crystal  symmetry  system  theory  result
RbLiS2  P3m1  -  DFT-PBEsol  calculated minimum direct band gap 1.385 eV
NbW2CN2  Cm  (001)-plane biaxial strain: +1.5%  DFT-PBE  N(E) within ~0.2 eV of EF 0.305 states/eV per atom